Formula	Space group	Functional	Remark	Lowest optical phonon at the zone centre (negative if imaginary) [cm⁻¹]
Co2Pd2Fe	R3m, rhombohedral	EAM (force field)	-	63.50
RuAl2	P-3m1, trigonal	rVV10	doubtful: differences from other cells or methods may come from unequal k-meshes, smearings or other settings	165.2
SrBaZr2O6	I-42m, tetragonal	rigid-ion Morse (force field)	-	27.81
LiPtGa2	Fm-3m, cubic	PBE	-	125.8